formula & space group & functional & remark & volume [Å³/atom] \\
\hline
BIn$_{3}$N$_{3}$P & P3m1, no. 156 & HSE & - & 14.7 \\
V$_{2}$ZnZr$_{3}$ & P4/mmm, no. 123 & GGA-PBEsol & not the ground state; doubtful & 17.7 \\